| Compound | Symmetry | Method | Result |
|---|---|---|---|
| (C₁₂H₁₄N₂)Br₂ | P1̄, #2 | r2SCAN+rVV10 shifted to the HSE06 gap | direct absorption onset at α = 1 μm⁻¹ 3.31 eV; theoretical absorption edge offset above E_g 0.08 eV; direct absorption onset at α = 10 μm⁻¹ 3.48 eV; linear absorption coefficient (direct transitions, 589 nm) 0.00 per μm; ideal solar cell efficiency for a 0.5 μm thick absorber with direct absorption only 2.3 % |
| Al₃PdMg₂ | P6₃/mmc, #194 | r2SCAN | V_zz at the Mg nucleus 0.16 ×10²¹ V/m²; Mg-site field-gradient asymmetry parameter 0.00; absolute value of the nuclear quadrupole coupling constant of magnesium 0.757 MHz; highest pure quadrupole resonance frequency of magnesium 0.227 MHz; V_zz at the Pd nucleus -4.51 ×10²¹ V/m²; Pd-site field-gradient asymmetry parameter 0.00 |
| Al₂GaRuSc₃Ge₂ | Amm2, #38 | r2SCAN | enthalpy of formation -0.8 eV per atom |
| Ga₁₂HfY₃ | P4/mmm, #123 | r2SCAN | interband contribution to ε_2 at 0.5 eV 137; interband contribution to ε_2 at 0.75 eV 48; interband contribution to ε_2 at 1 eV 28; interband contribution to ε_2 at 1.25 eV 25; interband contribution to ε_2 at 1.5 eV 34; interband contribution to ε_2 at 2 eV 29 |